formula	symmetry	system	theory	E_vac − E_F [eV]
tetragonal Mo5Pt4 (110) surface	I4/mmm, no. 139	11.8 Å film	r2SCAN	4.50